DFT results

orthorhombic Rh$_2$YP [Cmcm] by r2SCAN → lowest plasmon excitation energy 15.80 eV
trigonal Ti$_6$ON$_2$ [P$\bar{3}$1m] by r2SCAN → lowest plasmon excitation energy 10.39 eV, hyperbolic window width 0.00 eV
beta-NiH by r2SCAN → lowest plasmon excitation energy 20.34 eV
rhombohedral Ta$_4$C$_2$N [R$\bar{3}$m] by r2SCAN → lowest plasmon excitation energy 19.39 eV, hyperbolic window width 0.00 eV
Mo5Si3 [P63/mcm] by r2SCAN → lowest plasmon excitation energy 22.10 eV, hyperbolic window width 0.00 eV
Rh2Si [Pnma] by r2SCAN → lowest plasmon excitation energy 23.13 eV, hyperbolic window width 0.00 eV
Heusler YPd2Pb [Fm-3m] by r2SCAN → lowest plasmon excitation energy 11.58 eV
tetragonal Al$_4$CuCo$_3$ [P4/mmm] by r2SCAN → lowest plasmon excitation energy 18.78 eV